Simulation summary

GGA-PBEsol run on Mn3Fe2Ge3 [P63/mcm], Al substituting for Ge, 1 in 12 finished: lattice constant a = 6.998 Å, lattice constant c = 4.775 Å, mean distance from the doped site to its 11 nearest neighbours = 2.553 Å, change in volume per atom = -0.102 %
optB88-vdW run on Ru2Co [P-3m1], (0001) surface, 6.3 Å film finished: net magnetic moment = 0.21 μB/atom
evGW@r2SCAN run on double perovskite Ba₂InO₆Ta, calcium atom occupying a barium lattice site (Ca_Ba), 25% Ca substitution finished: computed widest gap near the Fermi level = 6.503 eV, computed gap between filled and empty levels = 6.503 eV
SevenNet-l3i5 (machine-learned potential) run on tetragonal BeCdHgTe₄Zn [No. 82] finished: bulk modulus = 42 GPa
LDA run on monoclinic Al₂Cu₂STe₃ [No. 5], chlorine atom occupying a sulfur lattice site (Cl_S), site fraction 1/4 (remark: doubtful) finished: net spin moment of the cell = 0.211 μB, largest spin moment on one atom = 0.060 μB
GGA-PBEsol run on orthorhombic CSi₁₅ [No. 35], neutral vacant silicon site (Va_Si) (site 5 of 7), Si-rich environment, 32 atoms per supercell (remark: doubtful: a label or description may not fit the structure that was computed) finished: formation energy = 2.70 eV
rMS-RPBEl run on monoclinic C₂NH₈Br [No. 11], germanium atom occupying a nitrogen lattice site (Ge_N), site fraction 1/4 finished: net spin moment of the cell = 0.999 μB, largest spin moment on one atom = 0.228 μB
r2SCAN+SOC run on Pt5P2 [C2/c] finished: density of states within about 0.4 eV of the Fermi level = 0.400 states/eV per atom
HISS run on Sc8Sn2Se3S3 [C2/m] finished: density of states within about 0.4 eV of the Fermi level = 0.326 states/eV per atom, energy of mixing from Sc4SnSe3 and Sc4SnS3 in the Cmmm structure = 14.19 meV/atom
r²SCAN run on hexagonal intermetallic Y₆GaBi₂ [No. 189], neutral gallium interstitial (Gaᵢ), 27-atom cell, chemical potentials of the pure elements finished: formation energy = -0.38 eV
BEEF-vdW run on trigonal Pt₂Se₃Te₃Ti [No. 156], iodine atom occupying a tellurium lattice site (I_Te) (site 1 of 3), site fraction 1/12 finished: density of states within about 0.4 eV of the Fermi level = 0.489 states/eV per atom, spin polarisation near the Fermi level = 28.85 %, net spin moment of the cell = 1.546 μB
HSE run on tetragonal intermetallic Cr₂Rh₃(0 0 1) surface [No. 139], film thickness 9.1 Å finished: computed band gap = 0.00 eV
GGA-PBEsol run on tetragonal Al₂Co₂IrPtTi₂ [No. 115], neutral titanium antisite on the aluminum site (Ti_Al), supercell size: 32 atoms finished: density of states within about 0.4 eV of the Fermi level = 0.685 states/eV per atom, spin polarisation near the Fermi level = 11.61 %, net spin moment of the cell = 10.08 μB, largest spin moment on one atom = 1.178 μB
HSE run on La2BiS [R-3m] finished: density of states within about 0.2 eV of the Fermi level = 0.402 states/eV per atom, mean Fermi velocity = 5.755 10⁵ m/s
r²SCAN run on tetragonal hafnium copper silicide HfCu₂Si₂(1 0 0) surface [No. 139], film thickness 5.5 Å finished: surface energy = 1.84 J/m2
HSE03 run on TaNb3Zn4 [I4mm] finished: density of states within about 0.4 eV of the Fermi level = 0.709 states/eV per atom, energy of mixing from TaZn and NbZn in the P4/nmm structure = -0.193 meV/atom
LDA run on CrB-type ScSi [Cmcm], (100) surface, 7.9 Å film finished: work function = 4.12 eV
HSE run on zirconium telluride ZrTe, neutral vacant zirconium site (Va_Zr) in a sheet, supercell size: 36 atoms (remark: doubtful) finished: computed gap between filled and empty levels = 0.168 eV
r²SCAN run on cubic francium lithium indium chloride Fr₂LiInCl₆ [No. 225], neutral vacant lithium site (Va_Li), 40-atom cell, chemical potentials of the pure elements finished: formation energy = 4.72 eV
r²SCAN run on rhombohedral C₃Ge₂Sn₃ [No. 160] finished: computed band gap = 0.00 eV
TASK run on tetragonal intermetallic Co₂ZnAl₃(1 0 1) surface [No. 123], film thickness 5.5 Å (remark: doubtful) finished: work function = 3.85 eV
r2SCAN+rVV10 run on monoclinic N₂OZr₈(0 1 0) surface [No. 12], film thickness 11.5 Å finished: work function = 3.06 eV
r²SCAN run on InGa6As7 [Cm], neutral Ga vacancy (site 5 of 6), 42-atom cell finished: mean outward shift of the defect site's first shell of neighbours = -0.150 Å, largest shift of a host atom = 0.248 Å
GGA-PBEsol run on rhombohedral intermetallic Mg₂IrCu₃ [No. 166], neutral interstitial boron (Bᵢ), 24-atom cell, chemical potentials of the pure elements finished: formation energy = 0.96 eV
HSE12 run on monoclinic intermetallic Pt₆Ag₅(1 0 0) surface [No. 12], film thickness 22.1 Å finished: density of states within about 0.2 eV of the Fermi level = 0.404 states/eV per atom
HSE run on Mg6Pd2Zn [P-3m1], (11-20) surface, 4.6 Å film finished: work function = 3.52 eV
GGA-PBEsol run on Pd5Au4Ag2 [P-1], (010) surface, 4.8 Å film finished: surface energy = 1.59 J/m2
WC run on I₂Mg₂Se, antimony atom occupying a selenium lattice site (Sb_Se) in a sheet, site fraction 1/7 finished: electron affinity = 5.08 eV
r2SCAN+rVV10 run on monoclinic S₇SeTa₃W [No. 8], neutral sulfur interstitial (Sᵢ), 36-atom cell, chemical potentials of the pure elements finished: formation energy = 1.60 eV
r2SCAN+D3(BJ) run on monoclinic zirconium niobium telluride ZrNb₂Te₆ [No. 12], two-dimensional crystal, 1L (remark: doubtful: the cells may differ in a second way, such as a distortion that only some of them made, so their differences needn't come from the stated change) finished: formation energy = -0.56 eV/atom
HSEsol run on AsClSe, neutral arsenic antisite on the selenium site (As_Se) in a sheet, supercell size: 36 atoms (remark: doubtful) finished: ionization energy = 5.99 eV
r²SCAN run on beta-Co(1 1 1) surface, film thickness 14.0 Å finished: work function = 5.13 eV; vs expt.: Co (fcc, Fm-3m): work function 5 eV